First-principles data

transition-state theory on HSE06-D3(BJ)//r²SCAN+rVV10 predicts that RuO4 adsorbed on α-cristobalite SiO$_2$(101) (Si-H coverage 4.9 nm⁻²) (1.63 nm² periodic slab, gas held at 10 Pa) (remark: not checked against measurements; a lower, reacted state exists) has a base-10 logarithm of the equilibrium fractional coverage of the intact adsorbate at 250 °C, without reactions of -8.1.
optB88-vdW//r²SCAN+rVV10 predicts that Mo(CO)6 adsorbed on a full inhibitor layer of benzenethiol (bound by PhSH → C6H5S* + ½ H2; 2.0 per nm²), less one molecule per cell, on bare W(110) (1.48 nm² cell) (remark: not checked against measurements; the adsorbed molecule has taken so much charge that it has all but reacted) has an energy of molecular adsorption, with negative values meaning bound of -4.57 eV.
rev-vdW-DF2//r²SCAN+rVV10 gives the reaction OctPO3H2 → C8H18O3P* + H* (by O-H scission; OctPO3H2 = octylphosphonic acid) on amorphous HfO$_2$ with 6.7 OH/nm² (A = 2.39 nm² per cell) (remark: r2SCAN+rVV10 missed its lab check on barriers; a lower path may exist; one patch of a glass that a learned potential made) an activation barrier relative to the adsorbed state of 0.04 eV and a transition-state energy relative to the separated reactants of -2.01 eV.
r²SCAN+rVV10 predicts that MoCl5 adsorbed on a full inhibitor layer of trimethoxy(propyl)silane (bound by Si(nPr)(OMe)3 + H* → SiC5H13O2* + CH4O; 1.6 per nm²) on amorphous Ta$_2$O$_5$ with 4.7 OH/nm² (A = 1.27 nm² per cell) (remark: one patch of a glass that a learned potential made; the slab has a lower form) has a d(Cl_ads–Ta_surf), shortest of 2.67 angstrom, a d(Mo_ads–O_surf), shortest of 2.08 angstrom, a vertical distance of the precursor's Mo above the undisturbed layer's highest heavy atom of -2.2 angstrom and a Bader charge of the adsorbate of -0.12 e.
r²SCAN+rVV10 predicts that the reaction [C4H11Si]* + Ru(tmm)(CO)3 → [C4H11Si]Ru(tmm)(CO)2* + CO (Ru(tmm)(CO)3 = tricarbonyl(trimethylenemethane)ruthenium) at a full inhibitor layer of butylsilane (bound by SiH3(nBu) → SiC4H11* + ½ H2; 5.6 per nm²) on clean (100)-oriented TiN surface (A = 1.78 nm² per cell) (remark: not checked against measurements; from a constrained structure, not a true saddle; its electronic state is in doubt; other bonds change too) has an activation barrier relative to the adsorbed state of 6.73 eV.
transition-state theory on optB88-vdW//r²SCAN+rVV10 predicts that the reaction [C3H3N2]* + Ru(tmm)(CO)3 → [C3H3N2]Ru(tmm)(CO)2* + CO (Ru(tmm)(CO)3 = tricarbonyl(trimethylenemethane)ruthenium) at a full inhibitor layer of imidazole (bound by imidazole → C3H3N2* + ½ H2; 6.1 per nm²), less one molecule per cell, on bare Cu(111) (1.48 nm² cell, gas at 10 Pa) (remark: not checked against measurements; a higher saddle may lie on the way; a spectator ligand has slipped on or left its metal; an unconfirmed saddle; the separated products may be too high; with estimated vibrations) has a lg(r$_{net}$ / s⁻¹) per site, competing pathways excluded, T = 150 °C of -19.2, a lg(r$_{net}$ / s⁻¹) per site, competing pathways excluded, T = 250 °C of -15.8 and a lg(r$_{net}$ / s⁻¹) per site, competing pathways excluded, T = 350 °C of -13.4.
r²SCAN+rVV10 gives MoO2Cl2 adsorbed on a full inhibitor layer of pyrrole (bound by pyrrole → C4H4N* + ½ H2; 4.6 per nm²), less one molecule per cell, on clean (110) surface of molybdenum (A = 1.54 nm² per cell) (remark: the inhibitors move aside, over an unknown barrier) a shortest Mo_mol···Mo_surf contact of 2.60 angstrom.
transition-state theory on ωB97M-V//r²SCAN+rVV10 predicts that MoO2Cl2 adsorbed on a full inhibitor layer of trimethoxy(phenyl)silane (bound by SiPh(OMe)3 + H* → SiC8H11O2* + CH4O; 1.8 per nm²), less one molecule per cell, on amorphous Al$_2$O$_3$ with 7.2 OH/nm² (1.11 nm² periodic slab, gas held at 10 Pa) (remark: not checked against measurements; one patch of a glass that a learned potential made; the slab has a lower form; with estimated vibrations) has a base-10 logarithm of the equilibrium fractional coverage of the intact adsorbate at 400 °C, without reactions of -2.6.
RPBE//r²SCAN+rVV10 predicts that H2O adsorbed on a full inhibitor layer of pyridine (bound by pyridine → C5H4N* + ½ H2; 4.2 per nm²) on bare Pt(111) (1.67 nm² cell) (remark: r2SCAN+rVV10 missed its lab check on layers' densities and losses) has an energy of molecular adsorption, with negative values meaning bound of 0.04 eV.
rev-vdW-DF2//r²SCAN+rVV10 gives the reaction Ru(PhEt)(Et-chd) → Ru(Et-chd)* + PhEt* (Ru(PhEt)(Et-chd) = (1-ethyl-1,4-cyclohexadiene)(ethylbenzene)ruthenium) on clean (0001) surface of cobalt (A = 1.47 nm² per cell) (remark: r2SCAN+rVV10 missed its lab check on barriers; from a constrained structure, not a true saddle) a transition-state energy relative to the separated reactants of -1.60 eV.
optB88-vdW//r²SCAN+rVV10 gives the reaction [C2H3O2]* + MoO2Cl2 → Cl* + [C2H3O2]MoO2Cl* at a full inhibitor layer of acetic acid (bound by AcOH → C2H3O2* + ½ H2; 5.2 per nm²) on distorted cubic TaN(100), bare (A = 1.54 nm² per cell) (remark: not checked against measurements; an unconfirmed saddle; the ideal slab's distortion is peculiar to this cell) a transition-state energy relative to the separated reactants of 0.03 eV.
RPBE//r²SCAN+rVV10 gives the reaction C4H12NSi* → CH3* + C3H9NSi* at a full inhibitor layer of bis(dimethylamino)dimethylsilane (bound by SiMe2(NMe2)2 → SiC4H12N* + C2H6N*; 1.3 per nm²) on bare (001) face of TiSi$_2$ in the C54 structure (Strukturbericht notation) (A = 1.57 nm² per cell) (remark: r2SCAN+rVV10 missed its lab check on layers' densities and losses; the slab has a lower form) an energy barrier to reaction of 1.18 eV.